Computed values

1. LiWCl6 in P1: DFT-HSE06 maximum absolute local magnetic moment on W (atomic-sphere integration) 0.60 Bohr magnetons